When the (1 1 0) Nowotny–Juza LiCdAs surface (8.9 Å thick film) is calculated with HSE06, the electron affinity (EA) is 3.41 eV. We ran PBEsol on the (110) surface of diamond-cubic Ge (Fd-3m) (8.0 Å film, hydrogen-capped) and found that its electron affinity (EA) is 3.52 eV. We ran PBEsol on the (11-20) Cd4SSeTe2 surface (R3m, No. 160) (4.4 Å thick film) and found that its electron affinity (EA) is 3.61 eV. When the (0001) surface of alpha-Al2O3 (R-3c) (4.4 Å film) is calculated with PBEsol, the electron affinity (EA) is 2.20 eV. Experiment gives Al2O3 (phase not stated) an electron affinity of 1 eV. When an ultrathin sheet of nickel bromide is calculated with LDA, the electron affinity (EA) is 5.50 eV. We ran PBEsol on an ultrathin sheet of Hf3S5Se (R3, No. 146) (1 monolayer) and found that its electron affinity (EA) is 5.12 eV. When the (100) surface of Sr2GaSbO6 (I4/m) (8.3 Å film) is calculated with WC, the electron affinity (EA) is 4.70 eV. When the (1 0 0) Al5P3As2 surface (Imm2, No. 44) (7.9 Å thick film) is calculated with PBE, the electron affinity (EA) is 4.24 eV. We ran HSE06@PBE on the (11-20) surface of wurtzite ZnSe (P63mc) (4.0 Å film) and found that its electron affinity (EA) is 2.96 eV. As measured, ZnSe (cubic, F-43m) has an electron affinity of 4.09 eV. When the (110) surface of zinc-blende GaAs (F-43m) (8.0 Å film) is calculated with rev-vdW-DF2, the electron affinity (EA) is 4.16 eV. Experiment gives the (110) surface of GaAs (F-43m) an electron affinity of 4.07 eV (single crystal, (110) face, photoelectric threshold minus gap). When the (100) surface of Ga4AlPAs4 (Imm2) (6.0 Å film) is calculated with PBEsol, the electron affinity (EA) is 4.96 eV. We ran HSE06@PBE on the (11-20) Cd2ZnSTe2 surface (P3m1, No. 156) (8.6 Å thick film) and found that its electron affinity (EA) is 3.62 eV. We ran PBEsol on the (11-20) Si2GeSn surface (P3m1, No. 156) (hydrogen-terminated film, 8.1 Å thick) and found that its electron affinity (EA) is 3.36 eV. When the (1 0 0) lithium thiogallate surface (Pmn2_1, No. 31) (13.3 Å thick film) is calculated with PBEsol, the electron affinity (EA) is 3.83 eV. We ran PBE+D3(BJ) on an ultrathin sheet of BiSbSe3 (R3m, No. 160) (N = 2 layers) (remark: doubtful) and found that its electron affinity (EA) is 5.06 eV. We ran LDA on the (0 1 0) YScN2 surface (C2/m, No. 12) (8.3 Å thick film) and found that its electron affinity (EA) is 2.62 eV.